1. ordered Mg₀.₅Zn₀.₅O in Cmmm: SCAN density 4.13 g/cm³